Simulation summary

Crystal  System  Functional  Remark  Result
amorphous InGaZnO4  O atom (of a hydroxyl; neighbours Ga at 1.92 Å (which has 4 O), Zn at 2.16 Å (5 O); H at 0.975 Å; 0.97 Å from the defect) at interstitial H (charge +1; as a hydroxyl; nearest metals Ga at 2.3 Å, Zn at 2.4 Å, Zn at 2.6 Å, In at 2.8 Å and In at 2.8 Å), 1 eV smearing, energy calibration from the experimental ZnO peak position  r2SCAN with a full core hole  such values missed their lab check; a learned potential made the glass; includes a lasting rearrangement of the glass  onset energy of the oxygen K-edge NEXAFS spectrum at the 0.25 Mb level 533.44 eV; E_centroid (O K-edge XAS, 528–548 eV) 539.19 eV; O K-edge XAS peak position (1st of 2 peaks) 536.7 eV; photon energy of O K-edge absorption peak 2 of 2 542.6 eV
a-InGaZnO (In:Ga:Zn = 4:2:3)  O atom (neighbours Ga at 1.96 Å (which has 5 O), Ga at 2.10 Å (5 O), In at 2.22 Å (6 O)), defect-free, melt-quenched sample 1, broadened by 1 eV, energy scale aligned to the experimental peak of ZnO  r2SCAN with half a core hole  such values missed their lab check; a learned potential made the glass  onset energy of the oxygen K-edge NEXAFS spectrum at the 0.25 Mb level 531.69 eV; E_centroid (O K-edge XAS, 528–548 eV) 538.60 eV; O K-edge XAS peak position (1st of 3 peaks) 533.7 eV; photon energy of O K-edge absorption peak 2 of 3 539.4 eV; O K-edge XANES peak position (peak 3 of 3) 541.4 eV
a-InGaZnO (In:Ga:Zn = 2:1:2)  O atom (neighbours In at 2.12 Å (which has 5 O), In at 2.16 Å (6 O), In at 2.21 Å (6 O), In at 2.25 Å (7 O)), defect-free, melt-quenched sample 1, broadened by 1 eV, energy scale aligned to the experimental peak of ZnO  r2SCAN with a full core hole  such values missed their lab check; a learned potential made the glass  onset energy of the oxygen K-edge NEXAFS spectrum at the 0.25 Mb level 531.78 eV; E_centroid (O K-edge XAS, 528–548 eV) 538.56 eV; O K-edge XAS peak position (1st of 3 peaks) 533.6 eV; photon energy of O K-edge absorption peak 2 of 3 539.2 eV; O K-edge XANES peak position (peak 3 of 3) 547.2 eV
a-InGaZnO (In:Ga:Zn = 1:1:2)  O atom (of a hydroxyl; neighbours Ga at 1.91 Å (which has 4 O), Zn at 2.00 Å (4 O); H at 0.968 Å; 0.97 Å from the defect) at interstitial H (charge +1; as a hydroxyl; nearest metals Ga at 2.4 Å, Zn at 2.5 Å, Ga at 3.2 Å, In at 3.3 Å and In at 3.6 Å), 1 eV smearing, energy calibration from the experimental ZnO peak position  r2SCAN with a full core hole  such values missed their lab check; a learned potential made the glass  onset energy of the oxygen K-edge NEXAFS spectrum at the 0.25 Mb level 533.81 eV; E_centroid (O K-edge XAS, 528–548 eV) 539.21 eV; energy of the sole O K-edge XANES peak 536.4 eV
amorphous In-Ga-Zn oxide (In:Ga:Zn = 1:1:4)  O atom (neighbours Ga at 1.83 Å (which has 4 O), Zn at 1.93 Å (4 O), In at 2.22 Å (6 O)), defect-free, quenched sample 4, 1 eV broadening, energy scale calibrated to ZnO's measured peak  LAK with a full core hole on r2SCAN geometries  such values missed their lab check; a learned potential made the glass  onset energy of the oxygen K-edge NEXAFS spectrum at the 0.25 Mb level 531.64 eV; E_centroid (O K-edge XAS, 528–548 eV) 538.36 eV; O K-edge XAS peak position (1st of 4 peaks) 533.7 eV; photon energy of O K-edge absorption peak 2 of 4 536.6 eV; O K-edge XANES peak position (peak 3 of 4) 538.8 eV; location of the 4th of 4 maxima in the O K-edge absorption cross-section 544.4 eV
a-InGaZnO (In:Ga:Zn = 3:1:2)  O atom (neighbours Ga at 1.84 Å (which has 4 O), Zn at 1.94 Å (5 O), In at 2.33 Å (5 O), In at 2.36 Å (6 O)), defect-free, melt-quenched sample 2, broadened by 1 eV, energy scale aligned to the experimental peak of ZnO  r2SCAN with a full core hole  such values missed their lab check; a learned potential made the glass  onset energy of the oxygen K-edge NEXAFS spectrum at the 0.25 Mb level 532.11 eV; E_centroid (O K-edge XAS, 528–548 eV) 538.60 eV; O K-edge XAS peak position (1st of 4 peaks) 533.8 eV; photon energy of O K-edge absorption peak 2 of 4 535.4 eV; O K-edge XANES peak position (peak 3 of 4) 538.8 eV; location of the 4th of 4 maxima in the O K-edge absorption cross-section 547.2 eV
amorphous indium zinc oxide with an atomic In:Zn ratio of 1:3  O atom (neighbours Zn at 1.91 Å (which has 5 O), Zn at 1.99 Å (4 O), Zn at 2.05 Å (4 O), In at 2.11 Å (5 O)), defect-free, melt-quenched sample 4, broadened by 1 eV, energy scale aligned to the experimental peak of ZnO  LAK with a full core hole on r2SCAN geometries  such values missed their lab check; a learned potential made the glass  onset energy of the oxygen K-edge NEXAFS spectrum at the 0.25 Mb level 531.61 eV; E_centroid (O K-edge XAS, 528–548 eV) 538.74 eV; O K-edge XAS peak position (1st of 3 peaks) 534.2 eV; photon energy of O K-edge absorption peak 2 of 3 536.3 eV; O K-edge XANES peak position (peak 3 of 3) 539.6 eV
amorphous In-Ga-Zn oxide (In:Ga:Zn = 4:1:1)  O atom (neighbours Ga at 1.83 Å (which has 5 O), Zn at 1.94 Å (5 O), Zn at 2.10 Å (5 O), In at 2.17 Å (6 O)), defect-free, quenched sample 2, 1 eV broadening, energy scale calibrated to ZnO's measured peak  LAK with a full core hole on r2SCAN geometries  such values missed their lab check; a learned potential made the glass  onset energy of the oxygen K-edge NEXAFS spectrum at the 0.25 Mb level 532.07 eV; E_centroid (O K-edge XAS, 528–548 eV) 539.17 eV; O K-edge XAS peak position (1st of 3 peaks) 533.6 eV; photon energy of O K-edge absorption peak 2 of 3 535.7 eV; O K-edge XANES peak position (peak 3 of 3) 542.0 eV